ordered Ge1.5Si1.5N4 [P-6] (+1% isotropic strain within the (0001) plane) was studied in PBE (remark: doubtful), where its hole mass (harmonic mean over directions) equals 2.854 m_e.